First-principles data

[r²SCAN] BaTb₂O₄ (Cmcm, no. 63): average volume per atom = 16.0 Å^3/atom